Simulation summary

Compound; Functional; Ru-F distance in the transition state (breaking bond) [Å]; Magnitude of the transition state's imaginary frequency (rigid slab) [cm-1]; Net Bader charge on the adsorbate in the transition state [e]; Zero-point correction to the forward barrier [eV]
splitting of Ru(PF2)2(PF3)* into co-products Ru(PF2)2* and PF3* on the (0001) face of ruthenium; rev-vdW-DF2; 2.75; 85; -0.43; -0.01